Simulation summary

- TlCu(CO3)(OH) in P63/m: r2SCAN+rVV10 (remark: the magnetic order is undecided) magnetic moment 0.12 μB per atom
- K(HF)2(BF4) in C2/c: r2SCAN+rVV10 magnetic moment 0.00 μB per atom
- Cr2Co3Ge2 in R3m: r²SCAN magnetic moment 0.00 μB per atom
- PbLa2NiO6 in P21/c: r²SCAN magnetic moment 0.00 μB per atom
- Rb2TiNbSe6 in Cm: r2SCAN+rVV10 magnetic moment 0.00 μB per atom
- KVTcO5 in P21/m: r2SCAN+U magnetic moment 0.00 μB per atom
- zirconium tritelluride in P21/m: rev-vdW-DF2 magnetic moment 0.00 μB per atom
- CaFe2O4 in Cmmm: r2SCAN+U magnetic moment 0.00 μB per atom